compound & case & functional & remark & harmonic vibrational frequency [cm-1] & ω_harm (D in place of H) [cm-1] \\
\hline
α-cristobalite SiO2(101) with 4.9 single silanols per nm² & band of the torsion of OH bonded to Si (one mode per cell) at the reacting site after the step O-H* + Hf(MeCp)2Me(OMe) → O-Hf(MeCp)Me(OMe)* + MeCpH, 1.6 nm² cell & r2SCAN+rVV10 & such values missed their lab check in r2SCAN+rVV10; the product may have lower forms & 809 & 583 \\